According to r²SCAN+SOC, a neutral As-on-Pd antisite defect (AsPd) (site 3 of 3) in tetragonal La2Pd4As3Te (P-4m2) (supercell of 30 atoms) has a density of states within about 0.4 eV of the Fermi level of 0.438 states/eV per atom.
At the GGA-PBEsol level, a Rh dopant on a Co site (RhCo) (site 5 of 6) in trigonal Ru3Co6Cu5 (P3m1) (5.56% Rh substitution) (remark: doubtful) shows a lattice constant a of 2.562 Å, a lattice constant c of 28.57 Å, a mean distance from the doped site to its 12 nearest neighbours of 2.522 Å and a change in volume per atom of 0.757 %.
According to HSE12s, the tetragonal Au4Ag4Sn(110) surface (I4/mmm) (12.6 Å thin film) has a work function of 4.47 eV.
According to r²SCAN, Ba2In3Ga4Sn (C222) has a density of states within about 0.4 eV of the Fermi level of 0.291 states/eV per atom.
At the PBEsol+DMFT level, rhombohedral CrTi3TaC5 (R3m) shows a largest lasting moment of a d shell in the paramagnet of 1.377 μB and a largest instantaneous moment of a d shell of 2.271 μB.
At the DFT-LDA level, orthorhombic Mg2InAsN4 (Pmn21) (remark: doubtful: it includes the strain energy of another functional's geometry) shows an energy of formation of -0.62 eV per atom.
At the r²SCAN level, trigonal Sc2Ir3Zn (P-3m1) shows a density of states within about 0.2 eV of the Fermi level of 0.305 states/eV per atom.
At the HSEsol+SOC level, the tetragonal BiSO(100) surface (I4/mmm) (3.9 Å thin film) shows an ionization potential of 5.79 eV.
According to SevenNet-0 (machine-learned potential), Au substituting for Ni in L12 PtNi3 (Pm-3m) (1 in 24) has a substitution energy of 0.56 eV.
At the r²SCAN level, a Mn dopant on a Ti site (Mn_Ti) (site 5 of 5) in orthorhombic Ti7VSi8 (Pmmm) (1 out of 14) shows a lattice constant a of 4.118 Å, a lattice constant b of 7.222 Å, a lattice constant c of 7.564 Å, a mean distance from the doped site to its 12 nearest neighbours of 2.690 Å and a change in volume per atom of -0.725 %.
At the GGA-PBEsol level, the monoclinic NbCrTe5(001) surface (P21/m) (20.1 Å thin film) shows a calculated band gap of 0.00 eV.
According to HSE06+D3(BJ), a nanosheet of monoclinic VPt4S3Se7 (Cm) (layer count 1) has a largest spin moment on one atom of 1.309 μB.